* SnPbSeTe (Pmc2₁, #26): rVV10 theoretical band gap 0.29 eV
* HfSnTe₄ (I-4, #82): r²SCAN theoretical band gap 0.49 eV
* NaLi2BiBr6 (R3): DD-RSH-CAM theoretical band gap 5.30 eV
* CoPt₃ (R-3m, #166): PBEsol theoretical band gap 0.00 eV
* AuNCO (Cmcm, #63): PBEsol+SOC theoretical band gap 1.20 eV
* CdZn₂S₂Se (P3m1, #156): HSE06 theoretical band gap 2.30 eV
* YScF6 (Fm-3m), on the lattice of YGaF6: LDA theoretical band gap 7.44 eV
* NbIn₃ (I4/mmm, #139): HSE06 theoretical band gap 0.00 eV